Calculated properties

[MGGAC] CaCoSb2 in P4/nmm, (101) surface, 7.8 Å film: density of states within about 0.2 eV of the Fermi energy = 0.440 states/eV per atom, spin polarisation of the electronic states near the Fermi level = 39.86 %, maximum local spin moment = 2.074 Bohr magnetons